Calculated properties

Task: estimate the r2SCAN+rVV10 result for the (011) facet of LaGaTe$_2$ [P2$_1$/m].
Answer: ionization potential 4.80 eV

Q: What does r²SCAN give for the (010) facet of π-erbium orthoborate (remark: 4f levels left out)?
A: The ionization potential is 6.47 eV.

Task: estimate the r²SCAN result for the (001) facet of LiZr$_2$N$_3$ [Cmcm].
Answer: ionization potential 4.60 eV

Q: What does r²SCAN give for the (114) facet of SrMnPF [P4/nmm]?
A: The ionization potential is 3.42 eV.

Q: What does r²SCAN give for the (311) facet of double perovskite strontium aluminum niobate?
A: The ionization potential is 5.16 eV.

Task: estimate the r2SCAN+rVV10 result for the (110) facet of tetragonal thallium monosulfide [I4/mcm].
Answer: ionization potential 4.69 eV

Task: estimate the r²SCAN result for the (110) facet of Mg$_2$ZnSe$_2$S [Cmc2$_1$].
Answer: ionization potential 6.50 eV

Q: What does r2SCAN+U give for the (100) facet of nickel orthosilicate olivine?
A: The ionization potential is 5.63 eV.

Q: What does r2SCAN+rVV10 give for the (0001) facet of Sn$_2$TeI$_2$ [R-3m]?
A: The ionization potential is 5.41 eV.

Task: estimate the r2SCAN+rVV10 result for the (101) facet of Nd$_3$TaO$_7$ [Cmcm] (remark: 4f levels left out).
Answer: ionization potential 6.10 eV

Q: What does r²SCAN give for the (3-2-12) facet of Ca$_3$GeN$_3$ [R-3]?
A: The ionization potential is 2.93 eV.

Q: What does r²SCAN give for the (110) facet of K$_4$TeO$_5$ [I4]?
A: The ionization potential is 3.22 eV.